formula; theory; remark; p-SBH [eV]
crystalline Mo₃Ru–hafnium oxide interface, interfacial oxygen 2 nm⁻²; r2SCAN with HSE06 band edges; "a learned potential made the glass; doubtful"; 3.661